Calculated properties

Q: What does r2SCAN give for a slab model of the (110) surface of ZrTaC (about 9 Å thick (on the ordered crystal's own axes), with Ge for the outermost C)?
A: The work function is 3.9 eV.